crystal & space group & theory & mean Bader charge on calcium atoms [e] & mean Bader charge on cobalt atoms [e] & mean Bader charge on arsenic atoms [e] & mean Bader charge on nitrogen atoms [e] \\
\hline
Co$_2$CaAsN & Cmcm & r2SCAN meta-GGA & 1.44 & 0.35 & -0.72 & -1.42 \\